1. amorphous InZnO_x (In/Zn = 2/1), O atom (bonded to 3 In and 1 Zn; 3.70 Å from the defect) at an O vacancy (charge +2; the missing O was bonded to 3 In and 1 Zn; nearest metals In at 2.0 Å, Zn at 2.4 Å, In at 2.5 Å, In at 2.6 Å and Zn at 3.2 Å): LAK on r²SCAN geometries (remark: such values missed their lab check; a learned potential made the glass; the sign means little, as η is near 1) ¹⁷O quadrupolar coupling constant C_Q -1.75 MHz
2. amorphous In-Ga-Zn-O (In:Ga:Zn = 1:3:6), O atom (bonded to 1 In and 2 Ga; 2.80 Å from the defect) at interstitial H (charge -1; as a hydroxyl; nearest metals Zn at 2.4 Å, Zn at 2.4 Å, Ga at 2.6 Å, In at 2.7 Å and Ga at 3.0 Å): LAK on r²SCAN geometries (remark: such values missed their lab check; a learned potential made the glass; metals trap two of the electrons, and in HSE06 such forms are almost never as stable as charge +1; includes a lasting rearrangement of the glass) ¹⁷O quadrupolar coupling constant C_Q 4.70 MHz
3. Si2H6* → 2 SiH3* on Si-terminated Mo3Si(110) with 3.7 N(CH3)2/nm² preadsorbed, surface cell area 1.35 nm²: optB88-vdW//rev-vdW-DF2 (remark: the same calculation in rev-vdW-DF2 missed its lab check on clean surfaces' barriers; the layer rearranges into a higher form than its reference, and a lower one may exist; the search may have missed a lower arrangement of the layer) reverse barrier referenced to the products adsorbed separately 0.05 eV, transition-state energy referenced to the vapor-phase reactant -1.17 eV
4. Y/W co-doped tetragonal HfO2 (P42/nmc) with 6.25% Y and 3.12% W on the cation sites, fully relaxed Hf29Y2WO64 supercell, one special quasi-random structure: r²SCAN+rVV10 (remark: not checked against measurements) shortest pseudocubic lattice parameter 5.068 Å, intermediate pseudocubic lattice parameter 5.077 Å, longest pseudocubic lattice parameter 5.191 Å